DFT results

[HSE06] TaNiAl [Imma], on the lattice of TaAgAl (remark: without LO-TO splitting): highest Γ-point phonon frequency = 427 cm⁻¹
[PET-OMat-S (machine-learned potential)] tetragonal NbBiPb₂O₆ [P4/mmm] (remark: without LO-TO splitting): highest Γ-point phonon frequency = 675 cm⁻¹
[PBEsol] trigonal Hg₆SSe₂Te₃ [P3m1]: bulk modulus K = 46 GPa
[PBEsol] orthorhombic Zn₄SnSe₅ [Imm2], biaxially strained by +0.5% in the (001) plane: volume = 24.7 A^3/atom
[DD-r²SCANH] monoclinic AlWO₄ [C2/m], +1% biaxial (010) strain at constant perpendicular cell length: calculated band gap = 2.81 eV
[optB86b-vdW] tetragonal Ag₂LiSO₄F [P4̄2m]: calculated band gap = 1.09 eV
[PET-OMat-S (machine-learned potential)] YCuOTe [P4/nmm]: volume = 18.9 A^3/atom
[PBEsol] Ca6HfS8 [Fm-3m]: ε(0) = 12.2
[PBEsol] cubic TaN [Pm3̄m]: N(E) within ~0.4 eV of E_F = 0.656 states/eV per atom, Γ-point frequency of the computational cell's topmost phonon branch = 664.4 cm⁻¹
[PBEsol] orthorhombic Zn₄BeSeTe₄ [Imm2], biaxially strained by -0.75% in the (001) plane (remark: without LO-TO splitting): highest Γ-point phonon frequency = 454 cm⁻¹
[SevenNet-l3i5 (machine-learned potential)] trigonal Cu₂CaTe₂ [P3̄m1]: lowest zone-center optical phonon frequency (negative if imaginary) = 29.27 cm⁻¹
[rev-vdW-DF2] Ca2SrHf2O7 [I4/mmm]: calculated band gap = 3.53 eV
[DD-RSH-CAM] orthorhombic Sn₂CN₄ [Aea2], under uniaxial strain of -1.2% in the [001] direction: calculated band gap = 3.93 eV
[PET-MAD-S 1.6 (machine-learned potential)] tetragonal Li₃SbTe₄ [I4̄2m]: volume = 32.0 A^3/atom
[r²SCAN] SrErIr4 [F-43m]: formation enthalpy = -0.59 eV atom⁻¹
[PBEsol] Mg2C3 [Pnnm], -3.6% biaxial strain in the (001) plane: ε(0) = 10.2
[r²SCAN+SOC] cubic ordered Hf₀.₇₅Zr₀.₂₅RuSb [P4̄3m]: formation enthalpy = -0.62 eV atom⁻¹
[r²SCAN] orthorhombic NiIr₂La₂ [Immm]: lowest zone-center optical phonon frequency (negative if imaginary) = 64.65 cm⁻¹
[PBEsol] Al5PAs2Sb2 [R3m]: hole effective mass (harmonic mean over directions) = 0.232 m₀, G_VRH = 35.08 GPa, aggregate Young's modulus Y (VRH) = 89.15 GPa, C11 = 117.0 GPa, C12 = 40.37 GPa
[HSE06] galena (PbS) [Fm-3m], -0.5% uniaxial strain along [110]: calculated minimum direct band gap = 0.851 eV, energy relative to the unstrained structure = 0.141 meV atom⁻¹, axial stress under uniaxial loading (tensile positive) = -0.338 GPa [expt.: unstrained PbS (rocksalt, Fm-3m): smallest direct gap = 0.41 eV (300 K)]
[HSE06] orthorhombic AuCaBa₂ [Amm2]: N(E) within ~0.2 eV of E_F = 0.753 states/eV per atom, average Fermi velocity = 3.391 10⁵ m/s
[HSE06] rhombohedral HfMgO₃ [R3c]: calculated band gap = 6.92 eV
[PET-MAD-S 1.6 (machine-learned potential)] cubic antiperovskite AuCa₃N, +2.4% strain along [001], no Poisson relaxation: lowest zone-center optical phonon frequency (negative if imaginary) = 58.51 cm⁻¹
[r²SCAN+D3(BJ)-ATM] triclinic ordered NbOI₀.₅Br₁.₅ [P1]: excess enthalpy over a mechanical mixture of C2 NbOBr₂ and C2 NbOI₂ = 2.413 meV atom⁻¹